optB86b-vdW on r2SCAN geometries gives vacancy-mediated Sn diffusion in tungsten disilicide (WSi2) (space group I4/mmm, tetragonal) (occupying the Si lattice site, associated with a missing Si atom) (remark: not checked against measurements; activation energies built on it missed their lab check) a barrier to migration parallel to the (001) plane of 0.82 eV, an upper bound on the barrier to 3D long-range migration, Em of 1.53 eV and an E_saddle,max (solute hops) − E_min (solute–vacancy pair) of 0.54 eV. DFT-r2SCAN predicts that W_Si-V_Si pair in pentatungsten trisilicide (W5Si3) (space group I4/mcm, tetragonal) (remark: this method missed its lab check on diffusion in compounds; a lower path may exist) has an Em in the basal plane of 5.34 eV, an Ea for diffusion in the a–b plane, formation energy included, stoichiometric material at 300 °C of 6.59 eV, a migration barrier along c of 3.54 eV, a c-axis diffusion activation energy Q, E_f + Em, stoichiometric composition at 300 °C of 4.78 eV and a diffusion barrier along [001] with the lowest metastable state along the pathway as the energy zero of 2.66 eV. PBEsol on r2SCAN geometries predicts that vacancy-mediated Co diffusion in iridium (Ir) (space group Fm-3m, cubic) (occupying the Ir lattice site, associated with a missing Ir atom) (remark: not checked against measurements) has an Em (3D) of 2.50 eV, an E_saddle,max (solute hops) − E_min (solute–vacancy pair) of 1.67 eV and a solute–vacancy binding enthalpy at 0 K (positive when the pair is bound) of -0.04 eV. DFT-r2SCAN predicts that interstitial Ca (Ca_i) in Al2Ca (space group Fd-3m, cubic) (remark: this method missed its lab check on diffusion in compounds; its lowest form is Ca on Al's site plus Al interstitial; a lower path may exist) has a migration energy of 0.87 eV, an Ea of diffusion including the defect formation energy, stoichiometric compound at 300 °C of 5.23 eV and a migration energy referenced to the lowest-energy metastable state on the migration path of 0.05 eV. optB86b-vdW on r2SCAN geometries gives Al_i diffusion in diniobium nitride (Nb2N) (space group P-31m, trigonal) (remark: not checked against measurements) a barrier to migration parallel to the (001) plane of 1.60 eV, an Em (3D) of 2.24 eV, an E_sol of Al at the highest saddle point (μ_Al = E_bulk) of 6.54 eV, a true interstitial energy above the ground-state configuration on a host lattice site of 0.29 eV and an activation energy for migration as a true interstitial, with no stop on a host atom's site of 1.30 eV. optB86b-vdW on r2SCAN geometries predicts that vacancy-mediated Sn diffusion in ruthenium aluminide (RuAl) (space group Pm-3m, cubic) (occupying the Ru lattice site, associated with a missing Ru atom) (remark: not checked against measurements; an upper bound; activation energies built on it missed their lab check) has an Em (3D) of 2.36 eV and an E_saddle,max (solute hops) − E_min (solute–vacancy pair) of 2.15 eV. DFT-PBEsol predicts that Ti-vacancy-assisted migration of Ti-site Ag in α-titanium (path: the lowest for long-range travel within one plane) has a migration energy of 0.72 eV. RPBE on r2SCAN geometries gives vacancy-mediated Ti diffusion in ditungsten carbide (W2C) (space group P-31m, trigonal) (occupying the W lattice site, associated with a missing W atom) (remark: not checked against measurements; activation energies built on it missed their lab check) a migration barrier Em (∥ [001]) of 3.03 eV, an upper bound on the barrier to 3D long-range migration, Em of 3.16 eV and an E_saddle,max (solute hops) − E_min (solute–vacancy pair) of 2.11 eV. RPBE gives Rh_ads on Si-terminated B20-RhSi(111) (bulk-terminated, minimum-surface-energy termination) (remark: the same calculation in r2SCAN missed its lab check on pure metals' adatoms; this ideal face wouldn't be stable in equilibrium) a migration energy of 1.80 eV. DFT-PBEsol predicts that diffusion of the Co self-interstitial along the coincidence interface of B20 CoSi(001) with Ti-terminated TiN(111) (coincidence-site match of 6:15 surface cells, θ = 0°, TiN strain 1.5%, -2.4%) (remark: the same calculation in r2SCAN missed its lab check; an idealized interface; the defect's lowest form includes an antisite, and might come apart; not relaxed in its magnetic state; the interface was relaxed in a higher electronic state) has a [100] migration barrier of 1.78 eV, a [010] migration barrier of 1.78 eV, a minimum migration barrier over directions, relative to the bulk value of 0.49 eV and a migration barrier in the easiest direction minus the bulk's, plus the segregation energy of -2.80 eV. DFT-r2SCAN gives diffusion of the Al self-interstitial along the coincidence interface of RuAl(110) with Ti-terminated TiN(111) (matched at 13:21 surface cells, rotated by 11.3°, TiN strained by 1.7% and -1.2%) (remark: this method missed its lab check; an idealized interface; the defect's lowest form includes an antisite, and might come apart; may depend on the cell's width) a [001] migration barrier of 1.15 eV and a [1-10] migration barrier of 1.15 eV. RPBE on r2SCAN geometries predicts that Al migration by the vacancy mechanism in RuTi (space group Pm-3m) (on Ru's site, paired with a vacancy of Ru) (remark: not checked against measurements; a structure wasn't relaxed in its final electronic state; an upper bound; activation energies built on it missed their lab check) has an Em (3D) of 3.97 eV and an E_saddle,max (solute hops) − E_min (solute–vacancy pair) of 2.30 eV.